Simulation summary

[r2SCAN+rVV10, averaged at 300 K] HfO4Sn in No. 31: mean hole mass = 1.81 mₑ
[r2SCAN+rVV10, averaged at 300 K] AsLiO6Te in No. 149: mean hole mass = 4.20 mₑ
[r2SCAN, averaged at 300 K] O4PPbTl in No. 62: mean hole mass = 1.93 mₑ
[r2SCAN+rVV10, averaged at 300 K] sodium hexafluoroplumbate in No. 136: mean hole mass = 7.50 mₑ
[r2SCAN, averaged at 300 K] BO3SbSr3 in No. 194: mean hole mass = 3.52 mₑ
[r2SCAN+D4, averaged at 300 K] Cd2Cl6Hg in No. 12: mean hole mass = 2.59 mₑ
[r2SCAN+rVV10, averaged at 300 K] GaTeCl in Pnnm: mean hole mass = 0.47 mₑ
[r2SCAN+rVV10, averaged at 300 K] AlF6Tl in No. 84: mean hole mass = 3.71 mₑ
[r2SCAN+rVV10, averaged at 300 K] ClF5LiSb in No. 1: mean hole mass = 7.97 mₑ
[r2SCAN+rVV10, averaged at 300 K] Cl4F2SnTl2 in No. 12: mean hole mass = 0.86 mₑ
[r2SCAN+rVV10, averaged at 300 K] F7InPb in No. 14: mean hole mass = 19.49 mₑ
[r2SCAN+rVV10, averaged at 300 K] brannerite-type thorium titanate: mean hole mass = 1.45 mₑ
[r2SCAN, averaged at 300 K] Br6Cd2Sr in No. 60: mean hole mass = 3.46 mₑ
[r2SCAN+rVV10, averaged at 300 K] cristobalite-type boron arsenate: mean hole mass = 3.04 mₑ